Computed values

* CsGaO$_2$ [I$\bar{4}$2d]: hybrid DFT (HSE06) calculated band-gap energy 4.95 eV
* LiGdO2 [Pnma]: hybrid DFT (HSE06) calculated minimum vertical gap between the valence and conduction bands 5.98 eV, theoretical density 6.30 g/cm³
* Ba2FeNbO6 [Fm-3m]: r2SCAN+U E$_f$ -2.93 eV atom⁻¹
* Cs$_3$ThO$_3$I [P6$_3$/m]: hybrid DFT (HSE06) calculated minimum vertical gap between the valence and conduction bands 2.98 eV